DFT results

| Crystal | Space group | System | Theory | Remark | Result |
|---|---|---|---|---|---|
| PdFeTe4 | P2/m | - | HSE | - | maximum spin magnetic moment on a single atom 1.598 μB |
| Ge5Si7 | P2 | Al substitutional on Ge (AlGe) (site 1 of 3), 1 out of 10 | AM05 | doubtful: it includes the strain energy of another functional's geometry | substitution energy E_sub 0.80 eV |
| Sc2CuGa2 | C2/m | (010) surface, 6.2 Å film | HSE | doubtful: it includes the strain energy of another functional's geometry | surface energy σ 1.69 J m⁻² |
| NiCo8B2Si4 | I-42m | neutral Co-site vacancy (VCo), 30-atom supercell, elemental reference states | optB88-vdW | doubtful: it includes the strain energy of another functional's geometry | ΔE_f 0.89 eV |
| RhCsS2 | C2/m | - | HSE | - | average volume per atom 22.2 Å³ per atom |
| Zn4CsP2As | P4/mmm | neutral As-site vacancy (VAs), 32-atom host supercell | MS0 | doubtful: the moment doesn't fit the electron count, so bands are partly filled on this k-mesh | total magnetization of the cell 0.829 μB; maximum spin magnetic moment on a single atom 0.030 μB |
| Ni4Ti3 | R-3 | Ta substitutional on Ti (TaTi), 1 out of 12 | GGA-PBEsol | - | D(E) averaged from about 0.4 eV below to about 0.4 eV above E_F 0.890 states/eV per atom |
| ScGeBiTe4 | R3m | - | r2SCAN+rVV10 | - | heat of formation -0.59 eV per atom |